Calculated properties

transition-state theory on ωB97M-V//r2SCAN+rVV10 gives bis(N,N'-diisopropylacetamidinato)manganese adsorbed on a full inhibitor layer of (dimethylamino)trimethylsilane (bound by SiMe3(NMe2) + H* → SiC3H9* + C2H7N; 2.8 per nm²) on a-SiO₂ slab with 4.1 surface OH per nm² (surface cell area 1.45 nm²) (remark: not checked against measurements; one patch of a glass that a learned potential made; the slab has a lower form; with estimated vibrations) a Arrhenius activation energy of molecular desorption (250 °C) of 0.96 eV, a log10 of the rate constant of molecular desorption in s⁻¹ (150 °C) of 8.5, a log10 of the rate constant of molecular desorption in s⁻¹ (250 °C) of 10.7 and a log10 of the rate constant of molecular desorption in s⁻¹ (350 °C) of 12.2. transition-state theory on r2SCAN+rVV10 gives HfCl4 adsorbed on a full inhibitor layer of aniline (bound by aniline → C6H6N* + ½ H2; 2.7 per nm²) on bare (110) face of tungsten (surface cell area 1.48 nm²) (remark: not checked against measurements; with estimated vibrations) a Arrhenius activation energy of molecular desorption (250 °C) of 0.70 eV, a log10 of the prefactor of molecular desorption in s⁻¹ (250 °C) of 18.3, a log10 of the rate constant of molecular desorption in s⁻¹ (150 °C) of 9.9, a log10 of the rate constant of molecular desorption in s⁻¹ (250 °C) of 11.5 and a log10 of the rate constant of molecular desorption in s⁻¹ (350 °C) of 12.6. transition-state theory on optB88-vdW//r2SCAN+rVV10 predicts that bis(ethylcyclopentadienyl)ruthenium adsorbed on a full inhibitor layer of p-toluidine (bound by toluidine → C7H8N* + ½ H2; 4.0 per nm²), less one molecule per cell, on bare Cu(111) (1.48 nm² cell) (remark: not checked against measurements; with estimated vibrations) has a Arrhenius activation energy of molecular desorption (250 °C) of 0.91 eV, a log10 of the rate constant of molecular desorption in s⁻¹ (150 °C) of 7.4, a log10 of the rate constant of molecular desorption in s⁻¹ (250 °C) of 9.5 and a log10 of the rate constant of molecular desorption in s⁻¹ (350 °C) of 10.9. transition-state theory on r2SCAN+rVV10 gives bis(ethylcyclopentadienyl)ruthenium adsorbed on a full inhibitor layer of (dimethylamino)dimethyl(octyl)silane (bound by SiMe2(nOct)(NMe2) → SiC12H28N* + ½ H2; 1.1 per nm²), less one molecule per cell, on bare TiN(100) slab (surface cell area 1.78 nm²) (remark: not checked against measurements; its electronic state is in doubt; with estimated vibrations) a Arrhenius activation energy of molecular desorption (250 °C) of 1.17 eV, a log10 of the prefactor of molecular desorption in s⁻¹ (250 °C) of 18.2, a log10 of the rate constant of molecular desorption in s⁻¹ (150 °C) of 4.3, a log10 of the rate constant of molecular desorption in s⁻¹ (250 °C) of 7.0 and a log10 of the rate constant of molecular desorption in s⁻¹ (350 °C) of 8.8. transition-state theory on rev-vdW-DF2//r2SCAN+rVV10 predicts that Hf(NO3)4 adsorbed on a full inhibitor layer of aniline (bound by aniline + OH* → C6H6N* + H2O; 4.2 per nm²), less one molecule per cell, on amorphous HfO2 with 6.7 OH per nm² (1.19 nm² cell) (remark: not checked against measurements; one patch of a glass that a learned potential made; with estimated vibrations) has a Arrhenius activation energy of molecular desorption (250 °C) of 0.51 eV, a log10 of the rate constant of molecular desorption in s⁻¹ (150 °C) of 11.6 and a log10 of the rate constant of molecular desorption in s⁻¹ (250 °C) of 12.8. transition-state theory on r2SCAN+rVV10 predicts that HfCl4 adsorbed on a full inhibitor layer of (dimethylamino)trimethylsilane (bound by SiMe3(NMe2) → SiC3H9* + C2H6N*; 1.1 per nm²) on Mo(110), with half a layer of O in threefold hollows (2×1) (1.82 nm² cell) (remark: not checked against measurements; with estimated vibrations) has a Arrhenius activation energy of molecular desorption (250 °C) of 1.28 eV, a log10 of the prefactor of molecular desorption in s⁻¹ (250 °C) of 17.4, a log10 of the rate constant of molecular desorption in s⁻¹ (150 °C) of 2.0, a log10 of the rate constant of molecular desorption in s⁻¹ (250 °C) of 5.0 and a log10 of the rate constant of molecular desorption in s⁻¹ (350 °C) of 7.0. transition-state theory on rev-vdW-DF2//r2SCAN+rVV10 predicts that MoO2Cl2 adsorbed on a full inhibitor layer of (dimethylamino)trimethylsilane (bound by SiMe3(NMe2) → SiC3H9* + C2H6N*; 1.1 per nm²) on Ru(0001), with a quarter layer of O in hcp hollows (2×2) (1.76 nm² cell) (remark: not checked against measurements; its electronic state is in doubt; the inhibitors move aside, over an unknown barrier; with estimated vibrations) has a Arrhenius activation energy of molecular desorption (400 °C) of 1.13 eV, a log10 of the rate constant of molecular desorption in s⁻¹ (250 °C) of 6.2, a log10 of the rate constant of molecular desorption in s⁻¹ (400 °C) of 8.7 and a log10 of the rate constant of molecular desorption in s⁻¹ (550 °C) of 10.2. transition-state theory on rev-vdW-DF2//r2SCAN+rVV10 predicts that diethylzinc adsorbed on a full inhibitor layer of (dimethylamino)trimethylsilane (bound by SiMe3(NMe2) + H* → SiC3H9* + C2H7N; 2.7 per nm²), less one molecule per cell, on amorphous Al2O3 with 7.2 OH per nm² (1.11 nm² cell) (remark: not checked against measurements; one patch of a glass that a learned potential made; the slab has a lower form; with estimated vibrations) has a Arrhenius activation energy of molecular desorption (250 °C) of 0.96 eV, a log10 of the rate constant of molecular desorption in s⁻¹ (150 °C) of 7.3, a log10 of the rate constant of molecular desorption in s⁻¹ (250 °C) of 9.5 and a log10 of the rate constant of molecular desorption in s⁻¹ (350 °C) of 10.9. transition-state theory on r2SCAN+rVV10 gives dicarbonyl(methylcyclopentadienyl)(nitrosyl)molybdenum adsorbed on a-Ta₂O₅ slab with 4.7 surface OH per nm² (surface cell area 1.27 nm²) (remark: not checked against measurements; one patch of a glass that a learned potential made; the slab has a lower form) a Arrhenius activation energy of molecular desorption (250 °C) of 1.20 eV, a log10 of the prefactor of molecular desorption in s⁻¹ (250 °C) of 19.0, a log10 of the rate constant of molecular desorption in s⁻¹ (150 °C) of 4.7, a log10 of the rate constant of molecular desorption in s⁻¹ (250 °C) of 7.4, a log10 of the rate constant of molecular desorption in s⁻¹ (350 °C) of 9.3 and a log10 of the rate constant of molecular desorption in s⁻¹ (450 °C) of 10.6. transition-state theory on rev-vdW-DF2//r2SCAN+rVV10 gives MoO2Cl2 adsorbed on a full inhibitor layer of aniline (bound by aniline → aniline*; 1.3 per nm²) on bare (111) face of iridium (surface cell area 1.59 nm²) (remark: not checked against measurements; with estimated vibrations) a Arrhenius activation energy of molecular desorption (400 °C) of 2.22 eV, a log10 of the rate constant of molecular desorption in s⁻¹ (250 °C) of -3.5, a log10 of the rate constant of molecular desorption in s⁻¹ (400 °C) of 1.3 and a log10 of the rate constant of molecular desorption in s⁻¹ (550 °C) of 4.3. transition-state theory on optB88-vdW//r2SCAN+rVV10 predicts that isopropoxodimethylaluminium adsorbed on disordered RuO2 layer on Ru(0001), with 3.8 OH per nm² (a model of ruthenium's native oxide) (1.57 nm² cell) (remark: not checked against measurements; a lower, reacted state exists; its electronic state is in doubt; one patch of a glass that a learned potential made; the adsorbed molecule has a nearly broken bond; the reference surface relaxed to a lower form) has a Arrhenius activation energy of molecular desorption (250 °C) of 2.78 eV, a log10 of the rate constant of molecular desorption in s⁻¹ (150 °C) of -12.2, a log10 of the rate constant of molecular desorption in s⁻¹ (250 °C) of -5.8, a log10 of the rate constant of molecular desorption in s⁻¹ (350 °C) of -1.5 and a log10 of the rate constant of molecular desorption in s⁻¹ (450 °C) of 1.6. transition-state theory on rev-vdW-DF2//r2SCAN+rVV10 predicts that (1-ethyl-1,4-cyclohexadiene)(ethylbenzene)ruthenium adsorbed on amorphous Si₃N₄ surface with 4.3 F atoms and 4.3 NH groups per nm² (surface cell area 1.16 nm²) (remark: not checked against measurements; crowded by its periodic images; one patch of a glass that a learned potential made; the slab has a lower form) has a Arrhenius activation energy of molecular desorption (250 °C) of 0.73 eV, a log10 of the rate constant of molecular desorption in s⁻¹ (150 °C) of 9.6, a log10 of the rate constant of molecular desorption in s⁻¹ (250 °C) of 11.3 and a log10 of the rate constant of molecular desorption in s⁻¹ (350 °C) of 12.4. transition-state theory on HSE06-D3(BJ)//r2SCAN+rVV10 predicts that H2 adsorbed on amorphous MoO3 with 4.1 OH per nm² (a model of molybdenum's native oxide), carrying the product of O-H* + MoO2(acac)2 → O-MoO2(acac)* + Hacac (surface cell area 1.46 nm²) (remark: not checked against measurements; one patch of a glass that a learned potential made; the precursor's own reaction is doubtful) has a Arrhenius activation energy of molecular desorption (250 °C) of 0.02 eV, a log10 of the rate constant of molecular desorption in s⁻¹ (150 °C) of 12.0, a log10 of the rate constant of molecular desorption in s⁻¹ (250 °C) of 12.1, a log10 of the rate constant of molecular desorption in s⁻¹ (350 °C) of 12.1 and a log10 of the rate constant of molecular desorption in s⁻¹ (450 °C) of 12.1. transition-state theory on optB88-vdW//r2SCAN+rVV10 gives tricarbonyl(trimethylenemethane)ruthenium adsorbed on a full inhibitor layer of 3-hexyne (bound by hexyne → C6H9* + ½ H2; 3.0 per nm²) on bare (111) face of platinum (surface cell area 1.67 nm²) (remark: not checked against measurements; with estimated vibrations) a Arrhenius activation energy of molecular desorption (250 °C) of 0.66 eV, a log10 of the rate constant of molecular desorption in s⁻¹ (150 °C) of 9.6, a log10 of the rate constant of molecular desorption in s⁻¹ (250 °C) of 11.2 and a log10 of the rate constant of molecular desorption in s⁻¹ (350 °C) of 12.2. transition-state theory on HSE06-D3(BJ)//r2SCAN+rVV10 gives HfCl4 adsorbed on a full inhibitor layer of butylphosphonic acid (bound by BuPO3H2 → PC4H10O3* + H*; 2.8 per nm²) on native oxide of Co metal (wurtzite CoO(0001) model, 5.7 bridging OH groups per nm²) (surface cell area 1.40 nm²) (remark: not checked against measurements; it binds more strongly between the inhibitors; with estimated vibrations) a Arrhenius activation energy of molecular desorption (250 °C) of 1.62 eV, a log10 of the rate constant of molecular desorption in s⁻¹ (150 °C) of -0.8, a log10 of the rate constant of molecular desorption in s⁻¹ (250 °C) of 2.9 and a log10 of the rate constant of molecular desorption in s⁻¹ (350 °C) of 5.3. transition-state theory on HSE06-D3(BJ)//r2SCAN+rVV10 predicts that TiCl4 adsorbed on a full inhibitor layer of acetylacetone (enol) (bound by Hacac + OH* → C5H7O2* + H2O; 2.0 per nm²) on a-TiO₂ slab with 4.1 surface OH per nm² (surface cell area 1.46 nm²) (remark: not checked against measurements; one patch of a glass that a learned potential made; with estimated vibrations) has a Arrhenius activation energy of molecular desorption (250 °C) of 1.44 eV, a log10 of the rate constant of molecular desorption in s⁻¹ (150 °C) of 0.4, a log10 of the rate constant of molecular desorption in s⁻¹ (250 °C) of 3.7 and a log10 of the rate constant of molecular desorption in s⁻¹ (350 °C) of 5.9. transition-state theory on r2SCAN+rVV10 gives bis(ethylcyclopentadienyl)ruthenium adsorbed on a full inhibitor layer of aniline (bound by aniline → C6H6N* + ½ H2; 4.3 per nm²), less one molecule per cell, on bare NiAl(110) slab (surface cell area 0.92 nm²) (remark: not checked against measurements; crowded by its periodic images; with estimated vibrations) a Arrhenius activation energy of molecular desorption (250 °C) of 0.75 eV, a log10 of the prefactor of molecular desorption in s⁻¹ (250 °C) of 18.2, a log10 of the rate constant of molecular desorption in s⁻¹ (150 °C) of 9.3, a log10 of the rate constant of molecular desorption in s⁻¹ (250 °C) of 11.0 and a log10 of the rate constant of molecular desorption in s⁻¹ (350 °C) of 12.2. transition-state theory on r2SCAN+rVV10 gives H2 adsorbed on a full inhibitor layer of acetic acid (bound by AcOH + OH* → C2H3O2* + H2O; 3.4 per nm²) on amorphous WO₃ with 4.1 × 10¹⁴ OH/cm² (model of W native oxide) (surface cell area 1.46 nm²) (remark: this method missed its lab check on layers' densities and losses; one patch of a glass that a learned potential made; the reference surface relaxed to a lower form) a Arrhenius activation energy of molecular desorption (250 °C) of 0.02 eV, a log10 of the prefactor of molecular desorption in s⁻¹ (250 °C) of 12.7, a log10 of the rate constant of molecular desorption in s⁻¹ (150 °C) of 12.5, a log10 of the rate constant of molecular desorption in s⁻¹ (250 °C) of 12.5, a log10 of the rate constant of molecular desorption in s⁻¹ (350 °C) of 12.5 and a log10 of the rate constant of molecular desorption in s⁻¹ (450 °C) of 12.5.